First-principles data

[DFT-r2SCAN] polar orthorhombic HfO₂ (Pca2₁), complex formed by Hf-site Y and Hf-site Ta: binding energy (positive if they attract) (Ta_Hf(+1) + Y_Hf(0) → Ta_Hf–Y_Hf(+1)) = 0.13 eV, binding energy (positive if they attract) (Ta_Hf(+1) + Y_Hf(-1) → Ta_Hf–Y_Hf(0)) = 0.27 eV, binding energy (positive if they attract) (Ta_Hf(0) + Y_Hf(-1) → Ta_Hf–Y_Hf(-1)) = 0.13 eV